Relaxed structures from a DFT study of the etch step (*F)(*NH)AlF2 → the surface without it + AlF3(g) (AlF3 leaving; once the site has reacted with 3 HF) on bare AlN(10-10)

They can include metastable forms, forms that only their symmetry keeps from distorting, and reference structures, such as a clean host or a free molecule. Many lattices were held, and may come from another functional. Learned potentials proposed many of the starting structures, and made any amorphous part.

A slab (48 Al, 3 F, 3 H and 48 N atoms), relaxed in r2SCAN+rVV10 with the first 48 atoms held:
102
Lattice="10.556 0 0 -4.6852 8.7729 0 0 0 25" pbc="T T F"
N 8.3 0.93 6
N 0.48 2.39 6
N 3.22 3.86 6
N 5.96 5.32 6
N -1.86 6.78 6
N 0.88 8.24 6
Al 1.31 0.85 6.2
Al 4.04 2.31 6.2
Al 6.78 3.77 6.2
Al -1.04 5.24 6.2
Al 1.7 6.7 6.2
Al 4.44 8.16 6.2
Al 6.66 0.72 6.76
N 3.02 0.93 6.84
Al -1.16 2.18 6.76
N 5.76 2.39 6.84
Al 1.58 3.64 6.76
N 8.496 3.85 6.84
Al 4.31 5.1 6.76
N 0.68 5.31 6.84
Al -3.5 6.56 6.76
N 3.42 6.78 6.84
Al -0.77 8.03 6.76
N -4.4 8.24 6.84
N 6.92 0.22 8.64
N 9.656 1.68 8.64
N 1.84 3.15 8.64
N 4.58 4.61 8.64
N -3.24 6.07 8.64
N -0.5 7.53 8.64
Al -0.01 0.02 8.68
Al 2.73 1.48 8.68
Al 5.47 2.94 8.68
Al -2.35 4.41 8.68
Al 0.39 5.87 8.68
Al 3.12 7.33 8.68
Al 5.28 0 9.51
N 1.64 0.22 9.53
Al 8.01 1.47 9.51
N 4.38 1.68 9.54
Al 0.2 2.93 9.51
N 7.12 3.14 9.54
Al 2.93 4.39 9.51
N -0.7 4.6 9.54
Al 5.67 5.85 9.51
N 2.04 6.07 9.53
Al -2.15 7.31 9.51
N 4.78 7.53 9.53
Al 1.362 0.742 11.338
N 8.29 0.95 11.314
Al 4.1 2.192 11.345
N 0.46 2.409 11.328
Al 6.844 3.659 11.347
N 3.203 3.872 11.316
Al -0.972 5.12 11.348
N 5.947 5.338 11.318
Al 1.762 6.59 11.345
N -1.867 6.798 11.313
Al 4.499 8.058 11.329
N 0.873 8.266 11.323
Al 6.646 0.763 12.19
N 2.999 0.943 12.215
Al 9.352 2.213 12.2
N 5.739 2.419 12.21
Al 1.548 3.676 12.177
N -2.074 3.885 12.214
Al 4.294 5.125 12.161
N 0.674 5.346 12.214
Al -3.51 6.598 12.162
N 3.429 6.806 12.223
Al -0.79 8.059 12.175
N 6.141 8.255 12.223
Al 0.034 0.003 14.034
N 6.962 0.216 14.005
N 9.639 1.633 14.019
N 1.861 3.108 14.001
N 4.563 4.58 14
N 7.27 6.021 13.972
Al 3.1 7.3 14.048
N -0.415 7.534 13.978
Al 2.77 1.432 14.072
Al 5.492 2.908 14.083
Al -2.322 4.367 14.099
Al 0.393 5.824 14.105
H -2.868 6.831 14.451
H -1.31 7.629 14.476
Al 0.14 3.003 14.641
Al 5.26 0.146 14.663
Al 2.852 4.494 14.655
Al 5.603 5.889 14.668
N 1.658 0.192 14.816
Al 7.948 1.582 14.846
N 7.111 3.157 14.842
N -0.671 4.551 14.832
N 2.056 6.054 14.842
N 4.396 1.667 14.858
N 4.799 7.498 14.958
H 1.634 0.183 15.835
F 8.236 0.775 16.443
Al 4.562 8.1 16.704
F -4.604 8.768 17.323
F 3.799 7.002 17.668

A slab (47 Al, 3 H and 48 N atoms), relaxed in r2SCAN+rVV10 with the first 48 atoms held:
98
Lattice="10.556 0 0 -4.6852 8.7729 0 0 0 25" pbc="T T F"
N 8.3 0.93 6
N 0.48 2.39 6
N 3.22 3.86 6
N 5.96 5.32 6
N -1.86 6.78 6
N 0.88 8.24 6
Al 1.31 0.85 6.2
Al 4.04 2.31 6.2
Al 6.78 3.77 6.2
Al -1.04 5.24 6.2
Al 1.7 6.7 6.2
Al 4.44 8.16 6.2
Al 6.66 0.72 6.76
N 3.02 0.93 6.84
Al -1.16 2.18 6.76
N 5.76 2.39 6.84
Al 1.58 3.64 6.76
N 8.496 3.85 6.84
Al 4.31 5.1 6.76
N 0.68 5.31 6.84
Al -3.5 6.56 6.76
N 3.42 6.78 6.84
Al -0.77 8.03 6.76
N -4.4 8.24 6.84
N 6.92 0.22 8.64
N 9.656 1.68 8.64
N 1.84 3.15 8.64
N 4.58 4.61 8.64
N -3.24 6.07 8.64
N -0.5 7.53 8.64
Al -0.01 0.02 8.68
Al 2.73 1.48 8.68
Al 5.47 2.94 8.68
Al -2.35 4.41 8.68
Al 0.39 5.87 8.68
Al 3.12 7.33 8.68
Al 5.28 0 9.51
N 1.64 0.22 9.53
Al 8.01 1.47 9.51
N 4.38 1.68 9.54
Al 0.2 2.93 9.51
N 7.12 3.14 9.54
Al 2.93 4.39 9.51
N -0.7 4.6 9.54
Al 5.67 5.85 9.51
N 2.04 6.07 9.53
Al -2.15 7.31 9.51
N 4.78 7.53 9.53
Al 1.365 0.738 11.345
N 8.286 0.94 11.299
N 0.473 2.412 11.311
N 3.217 3.872 11.3
Al -0.977 5.123 11.345
N 5.952 5.345 11.328
Al 1.762 6.59 11.347
N -1.871 6.796 11.314
Al 4.512 8.046 11.346
N 0.856 8.261 11.328
Al 4.098 2.189 11.352
Al 6.837 3.663 11.351
Al 9.355 2.231 12.145
Al 1.551 3.701 12.147
Al 6.64 0.746 12.165
N 5.743 2.408 12.225
N 8.476 3.889 12.21
Al 4.296 5.132 12.165
N 0.663 5.354 12.208
Al -3.499 6.594 12.188
N 3.415 6.802 12.221
Al -0.797 8.037 12.187
N 2.998 0.926 12.254
N -4.386 8.259 12.253
N 9.574 1.637 13.903
N 1.924 3.189 13.904
N 6.936 0.185 14.003
N 4.597 4.573 14.004
N 7.324 5.976 14.005
N -0.431 7.471 14.004
Al 10.484 0.016 14.073
Al 2.765 1.53 14.074
Al 5.477 2.898 14.103
Al -2.25 4.301 14.127
Al 0.415 5.724 14.125
Al 3.155 7.296 14.099
H -2.769 6.708 14.539
H -1.295 7.492 14.541
Al 7.925 1.593 14.621
Al 2.877 4.535 14.623
Al 5.247 0.101 14.665
Al 0.282 2.766 14.697
Al 5.607 5.932 14.665
N -0.576 4.374 14.843
N 4.391 1.624 14.88
N 7.108 3.13 14.876
N 2.054 6.069 14.873
N 4.816 7.49 14.878
N 1.303 0.854 15.039
H 1.516 0.454 15.95

A slab (47 Al, 3 H and 48 N atoms), relaxed in r2SCAN+rVV10 with the first 48 atoms held:
98
Lattice="10.556 0 0 -4.6852 8.7729 0 0 0 25" pbc="T T F"
N 8.3 0.93 6
N 0.48 2.39 6
N 3.22 3.86 6
N 5.96 5.32 6
N -1.86 6.78 6
N 0.88 8.24 6
Al 1.31 0.85 6.2
Al 4.04 2.31 6.2
Al 6.78 3.77 6.2
Al -1.04 5.24 6.2
Al 1.7 6.7 6.2
Al 4.44 8.16 6.2
Al 6.66 0.72 6.76
N 3.02 0.93 6.84
Al -1.16 2.18 6.76
N 5.76 2.39 6.84
Al 1.58 3.64 6.76
N 8.496 3.85 6.84
Al 4.31 5.1 6.76
N 0.68 5.31 6.84
Al -3.5 6.56 6.76
N 3.42 6.78 6.84
Al -0.77 8.03 6.76
N -4.4 8.24 6.84
N 6.92 0.22 8.64
N 9.656 1.68 8.64
N 1.84 3.15 8.64
N 4.58 4.61 8.64
N -3.24 6.07 8.64
N -0.5 7.53 8.64
Al -0.01 0.02 8.68
Al 2.73 1.48 8.68
Al 5.47 2.94 8.68
Al -2.35 4.41 8.68
Al 0.39 5.87 8.68
Al 3.12 7.33 8.68
Al 5.28 0 9.51
N 1.64 0.22 9.53
Al 8.01 1.47 9.51
N 4.38 1.68 9.54
Al 0.2 2.93 9.51
N 7.12 3.14 9.54
Al 2.93 4.39 9.51
N -0.7 4.6 9.54
Al 5.67 5.85 9.51
N 2.04 6.07 9.53
Al -2.15 7.31 9.51
N 4.78 7.53 9.53
Al 1.365 0.738 11.34
N 8.29 0.946 11.314
Al 4.101 2.194 11.348
N 0.472 2.413 11.317
Al 6.841 3.662 11.348
N 3.21 3.873 11.315
Al -0.977 5.122 11.348
N 5.948 5.34 11.32
Al 1.761 6.586 11.345
N -1.871 6.797 11.316
Al 4.505 8.046 11.342
N 0.863 8.261 11.321
Al 6.637 0.75 12.168
N 3.002 0.945 12.225
Al 9.369 2.216 12.164
N 5.744 2.412 12.22
Al 1.555 3.682 12.166
N 8.482 3.879 12.218
Al 4.294 5.136 12.167
N 0.668 5.344 12.216
Al -3.515 6.605 12.175
N 3.409 6.803 12.216
Al -0.797 8.057 12.174
N -4.403 8.266 12.223
N 6.947 0.201 14.006
N 9.663 1.643 13.984
N 1.869 3.119 13.985
N 4.578 4.573 14.005
N 7.269 6.001 13.981
N -0.421 7.531 13.98
Al 2.765 1.442 14.079
Al 5.483 2.911 14.096
Al -2.319 4.369 14.107
Al 0.397 5.82 14.107
Al 3.14 7.297 14.094
Al 5.873 8.74 14.077
H -2.86 6.795 14.473
H -1.319 7.618 14.471
Al 7.959 1.59 14.636
Al 0.154 3.006 14.622
Al 2.861 4.505 14.636
Al 5.248 0.145 14.663
Al 5.569 5.954 14.663
N -0.668 4.546 14.843
N 1.627 0.247 14.857
N 4.391 1.666 14.877
N 7.126 3.125 14.858
N 2.049 6.05 14.856
N 4.781 7.513 14.875
H 1.679 0.149 15.867
